Simulation summary

Task: estimate the PET-MAD-S 1.6 (machine-learned potential) result for wurtzite AlP in P63mc.
Answer: G<sub>H</sub> 48.27 GPa, polycrystalline Young's modulus (Hill) 121.0 GPa, stiffness matrix element C11 152.3 GPa, stiffness matrix element C12 54.33 GPa, stiffness matrix element C13 36.70 GPa and stiffness matrix element C33 175.6 GPa

Task: estimate the PBEsol result for AlGaN<sub>2</sub> in P4/mmm (-0.5% strain applied along the [110] axis).
Answer: static dielectric constant 30